Calculated properties

LAK on r2SCAN geometries run on melt-quenched amorphous InGaZnO4 (quench rate 3 K/ps), In atom (neighbours O at 2.08, 2.12, 2.22 and 2.55 Å; H at 1.73 Å; nearest metal Zn at 3.09 Å; 1.73 Å from the defect) at an O vacancy holding two H (charge 0; as two H on metals; the missing O was bonded to 1 In, 1 Ga and 1 Zn; nearest metals Zn at 2.1 Å, In at 2.1 Å, Zn at 2.7 Å, Ga at 3.0 Å and Ga at 3.1 Å) (remark: such values missed their lab check, which had only other elements; a learned potential made the glass) finished: indium-115 quadrupolar coupling C_Q = 320 MHz, quadrupolar asymmetry = 0.62